First-principles data

| compound | space group | functional | result |
|---|---|---|---|
| Ga2In3Mg8 | Cmmm, No. 65 | r²SCAN | electron occupation of the 4p subshell per gallium atom 3.9; occupied Ga 4p band center relative to the Fermi level -2.10 eV |
| C22H24O2 | P-1, No. 2 | r²SCAN+rVV10 | electron occupation of the 2p subshell per carbon atom 2.9; centre of gravity of the occupied C 2p states with respect to the top of the valence band -4.24 eV; electron occupation of the 1s subshell per hydrogen atom 0.8; centre of gravity of the occupied H 1s states with respect to the top of the valence band -5.04 eV; electron occupation of the 2p subshell per oxygen atom 4.6; centre of gravity of the occupied O 2p states with respect to the top of the valence band -2.80 eV |
| BaMg2PtIn | I4mm | r²SCAN | electron occupation of the 5p subshell per barium atom 6.0; occupied Ba 5p band center relative to the Fermi level -13.67 eV; electron occupation of the 5d subshell per platinum atom 9.5; occupied Pt 5d band center relative to the Fermi level -2.96 eV; electron occupation of the 5s subshell per indium atom 1.7; occupied In 5s band center relative to the Fermi level -5.47 eV |
| CsF6LaTl2 | R3, No. 146 | r²SCAN | electron occupation of the 5d subshell per lanthanum atom 1.0; centre of gravity of the occupied La 5d states with respect to the top of the valence band -2.76 eV; electron occupation of the 4f subshell per lanthanum atom 0.2; centre of gravity of the occupied La 4f states with respect to the top of the valence band -1.99 eV; electron occupation of the 2p subshell per fluorine atom 5.6; centre of gravity of the occupied F 2p states with respect to the top of the valence band -2.10 eV |
| Au3La2Rh2 | C2/m, No. 12 | r²SCAN | electron occupation of the 5d subshell per gold atom 9.7; occupied Au 5d band center relative to the Fermi level -4.60 eV |
| Cs2CoPt2Se4 | Fmmm | r²SCAN+rVV10 | electron occupation of the 5p subshell per cesium atom 6.0; centre of gravity of the occupied Cs 5p states with respect to the top of the valence band -9.15 eV; electron occupation of the 3d subshell per cobalt atom 7.7; centre of gravity of the occupied Co 3d states with respect to the top of the valence band -1.60 eV; electron occupation of the 5d subshell per platinum atom 8.8; centre of gravity of the occupied Pt 5d states with respect to the top of the valence band -2.99 eV |
| C34H30N4S2 | P-1, No. 2 | r²SCAN+rVV10 | electron occupation of the 2p subshell per carbon atom 2.7; centre of gravity of the occupied C 2p states with respect to the top of the valence band -5.29 eV; electron occupation of the 1s subshell per hydrogen atom 0.7; centre of gravity of the occupied H 1s states with respect to the top of the valence band -5.30 eV; electron occupation of the 2p subshell per nitrogen atom 3.5; centre of gravity of the occupied N 2p states with respect to the top of the valence band -4.38 eV |
| SrMgNiF6 | P-31c | r²SCAN+U | electron occupation of the 3d subshell per nickel atom 8.1; centre of gravity of the occupied Ni 3d states with respect to the top of the valence band -1.33 eV; electron occupation of the 2p subshell per fluorine atom 5.8; centre of gravity of the occupied F 2p states with respect to the top of the valence band -2.63 eV |